Computed values

| formula | case | method | remark | thermochemical threshold energy at 0 K [eV] |
|---|---|---|---|---|
| gas-phase dissociative ionization e⁻ + GeCl2(NEtMe) → GeCl2⁺ + NEtMe + 2 e⁻ | - | CCSD(T)//ωB97X-D3(BJ) | not checked against measurements | 11.44 |
| gas-phase dissociative ionization e⁻ + As(NEt2)2(OH) → As(NEt2)2 + OH⁺ + 2 e⁻ | - | r2SCAN-D4//ωB97X-D3(BJ) | not checked against measurements | 16.47 |
| the gas-phase dissociative ionization e⁻ + HfBr(NMe2) → HfBr + NMe2⁺ (rearranged) + 2 e⁻ | - | B2GP-PLYP-D3(BJ)//ωB97X-D3(BJ) | not checked against measurements; the spin-orbit correction may lower a closed shell slightly too much; spin-contaminated | 10.00 |
| the gas-phase ion-pair formation e⁻ + RhCp(vtms) → RhCp⁻ + SiMe3(vinyl)⁺ + e⁻ | vtms: vinyltrimethylsilane | ωB97M-V//ωB97X-D3(BJ) | not checked against measurements | 10.69 |
| gas-phase ion-pair formation e⁻ + Ta(NMe2)2 → Ta(NMe2)⁻ + NMe2⁺ (rearranged) + e⁻ | - | B2GP-PLYP-D3(BJ)//ωB97X-D3(BJ) | not checked against measurements | 9.73 |
| the gas-phase dissociative electron attachment e⁻ + LaCl3(py) → LaCl2(py)⁻ + Cl | py: pyridine | r2SCAN-D4//ωB97X-D3(BJ) | not checked against measurements | 3.22 |
| gas-phase dissociative electron attachment e⁻ + InCl2(hmds) → InCl(hmds)⁻ + Cl | hmds: bis(trimethylsilyl)amido | PBE0-D3(BJ)//ωB97X-D3(BJ) | not checked against measurements | 0.97 |
| gas-phase dissociative ionization e⁻ + BCl2(iPr-amd) → BCl(iPr-amd)⁺ + Cl + 2 e⁻ | iPr-amd: N,N'-diisopropylacetamidinato | B2GP-PLYP-D3(BJ)//ωB97X-D3(BJ) | not checked against measurements | 9.63 |